DFT results

GGA-PBEsol run on Ag2CdGeTe4 (No. 121), under uniaxial strain of -1.5% in the [100] direction finished: energy relative to the unstrained cell = 0.503 meV/atom, uniaxial stress, positive in tension = -0.347 GPa
HSE06+D3 run on Bi3SbS2Te4 (R3m), -3.6% biaxial strain in the (0001) plane, other dimensions held (remark: doubtful: two programs disagree under rev-vdW-DF2) finished: energy relative to the unstrained cell = 26.96 meV/atom
r²SCAN+D3(BJ) run on HfTe5 (No. 63), under uniaxial strain of -1.5% in the [001] direction finished: energy relative to the unstrained cell = 1.348 meV/atom, uniaxial stress, positive in tension = -0.945 GPa
MEAM (force field) run on MnFe2Ni8 (No. 12), under uniaxial strain of +3.6% in the [100] direction finished: energy relative to the unstrained cell = 7.427 meV/atom, uniaxial stress, positive in tension = 5.669 GPa
MACE-MPA-0 (machine-learned potential) run on Nb2VN3 (No. 8), under uniaxial strain of -1.2% in the [100] direction finished: energy relative to the unstrained cell = 1.721 meV/atom, uniaxial stress, positive in tension = -4.523 GPa
MACE-MPA-0 (machine-learned potential) run on D03 Fe3Ge, under uniaxial strain of +0.5% in the [111] direction finished: energy relative to the unstrained cell = 0.267 meV/atom, uniaxial stress, positive in tension = 1.425 GPa
r²SCAN+D3(BJ) run on Bi2Sb2SeTe5 (Cm), +1.5% shear strain between [100] and [010] finished: energy relative to the unstrained cell = 0.635 meV/atom, shear stress = 0.415 GPa
PET-OMat-S (machine-learned potential) run on VPd5 (No. 65), -2.4% biaxial strain in (100), no Poisson relaxation finished: energy relative to the unstrained cell = 21.95 meV/atom, mean in-plane stress, positive in tension = -10.57 GPa
HSE06 hybrid DFT run on NbIr (P4/mmm), +2% uniaxial strain along [001] (remark: doubtful) finished: energy relative to the unstrained cell = 7.662 meV/atom
GGA-PBEsol run on double perovskite Ba2MgUO6, +3% biaxial strain in (111), no Poisson relaxation finished: energy relative to the unstrained cell = 20.62 meV/atom, mean in-plane stress, positive in tension = 7.045 GPa
r2SCAN meta-GGA run on CaAgTeF (No. 129), under uniaxial strain of +0.5% in the [001] direction finished: energy relative to the unstrained cell = 0.048 meV/atom, uniaxial stress, positive in tension = 0.252 GPa
PET-OMat-S (machine-learned potential) run on Ac2O3 (No. 164), ε_biax = -1% in the (0001) plane finished: energy relative to the unstrained cell = 2.394 meV/atom, mean in-plane stress, positive in tension = -2.100 GPa
PET-MAD-S 1.6+D3(BJ) (machine-learned potential) run on Te (P3121), +5.4% shear strain between [11-20] and [1-100] finished: energy relative to the unstrained cell = 2.992 meV/atom, shear stress = 0.465 GPa
optB88-vdW run on stannite-type Cu2ZnSiTe4, ε_biax = +1.6% in the (001) plane finished: energy relative to the unstrained cell = 2.729 meV/atom, mean in-plane stress, positive in tension = 0.892 GPa
GGA-PBEsol run on Rb2Na2Pb4SbAs3 (No. 8), ε_biax = +2% in the (001) plane finished: energy relative to the unstrained cell = 3.298 meV/atom, mean in-plane stress, positive in tension = 0.787 GPa
r2SCAN meta-GGA run on MgHg3S2Se2 (No. 160), ε_biax = -1% in the (0001) plane finished: energy relative to the unstrained cell = 1.560 meV/atom, mean in-plane stress, positive in tension = -0.895 GPa
MEAM (force field) run on TiCo7 (No. 225), ε_biax = -1.5% in the (001) plane finished: energy relative to the unstrained cell = 1.869 meV/atom, mean in-plane stress, positive in tension = -1.891 GPa
GGA-PBEsol run on PtIn2GeO6 (R3), +3.6% uniaxial strain along [0001], other dimensions held finished: energy relative to the unstrained cell = 8.022 meV/atom, uniaxial stress, positive in tension = 6.452 GPa
PET-OMat-S (machine-learned potential) run on Nb3W4Mo (No. 123), under uniaxial strain of -1% in the [110] direction finished: energy relative to the unstrained cell = 1.055 meV/atom, uniaxial stress, positive in tension = -1.997 GPa
BLYP run on ilmenite-type CuVO3 (No. 148), under uniaxial strain of +1.5% in the [0001] direction finished: energy relative to the unstrained cell = -0.235 meV/atom, uniaxial stress, positive in tension = 1.847 GPa
MACE-MPA-0 (machine-learned potential) run on FeCoMn (No. 62), [010] axis strained by +2%, remaining dimensions unchanged finished: energy relative to the unstrained cell = 3.820 meV/atom, uniaxial stress, positive in tension = 5.379 GPa
rev-vdW-DF2 run on ZrSnPt2Se8 (No. 1), ε_biax = +1% in the (001) plane finished: energy relative to the unstrained cell = 1.041 meV/atom, mean in-plane stress, positive in tension = 0.796 GPa
vdW-DF run on In3AlNAs3 (No. 156), ε_biax = +1.2% in the (0001) plane finished: energy relative to the unstrained cell = 2.567 meV/atom, mean in-plane stress, positive in tension = 1.278 GPa
r2SCAN meta-GGA run on Zr2MoGe2 (No. 127), ε_biax = +2% in the (100) plane finished: energy relative to the unstrained cell = 8.846 meV/atom, mean in-plane stress, positive in tension = 4.241 GPa